Computed values

SiOCH model surface of methylated a-SiO2 (2.8 Si-CH3/nm², 1.4 OH/nm²), reaction OH* + MeSH → SMe* + H2O (MeSH = methanethiol), A = 1.45 nm², P = 10 Pa by transition-state theory on optB88-vdW//r²SCAN+rVV10 (remark: r2SCAN+rVV10 missed its lab check on sticking probabilities; one patch of a glass that a learned potential made; the slab may have a lower form; with estimated vibrations) → log10 of net reaction events per site per second at 150 °C, disregarding competing reactions -12.4, log10 of net reaction events per site per second at 250 °C, disregarding competing reactions -10.0, log10 of net reaction events per site per second at 350 °C, disregarding competing reactions -8.4, log10 of net reaction events per site per second at 450 °C, disregarding competing reactions -7.2